Calculated properties

Calculations on the (11-20) facet of AgCu in R-3m, rhombohedral (5.5 Å film) with PBEsol yield a density of states within about 0.2 eV of the Fermi level of 0.357 states/eV per atom. With r2SCAN+SOC, we obtain for ScAgZn2 in F-43m a calculated band gap of 0.00 eV. Calculations on a 2D sheet of PtSe6SnTi in P312, trigonal (2 layers) with r2SCAN+rVV10 yield a calculated smallest direct gap of 0.815 eV. Calculations on HfLa2MgO6 in R-3, rhombohedral with r2SCAN yield a volume of 13.1 Å³ per atom. Calculations on In2N5Y3 in Immm, orthorhombic with LAK (remark: doubtful: it includes the strain energy of another functional's geometry) yield a formation energy of -1.10 eV per atom. With SOGGA11, we obtain for Cr2Ir9Ni in P4/mmm, tetragonal a density of states within about 0.4 eV of the Fermi level of 0.998 states/eV per atom, a spin polarisation near the Fermi level of 10.36 % and a largest spin moment on one atom of 0.894 μB. Calculations on Sr2MgCu3As4 in P-4m2 with optB88-vdW yield a density of states within about 0.4 eV of the Fermi level of 0.175 states/eV per atom. Calculations on the (001) facet of BiHfTi in Pnma, orthorhombic (9.1 Å film) with HSE06 yield a work function of 3.95 eV. With HSE06, we obtain for Te substituting for Se (6-fold site) in ScAgSe2 in R3m (1 in 14) a substitution energy of 0.63 eV. With TPSSh, we obtain for Cd3K3Na3Pb2S12Sn in C2, monoclinic a calculated band gap of 2.25 eV. Calculations on substitutional Sn on the Al site in AlC2Nb4 in Cmcm, orthorhombic (1 in 4) with PET-OMAD-S (machine-learned potential) yield a substitution energy of 0.60 eV. With OFR2, we obtain for SrYZn2Ga2 in P-3m1 a density of states within about 0.4 eV of the Fermi level of 0.373 states/eV per atom.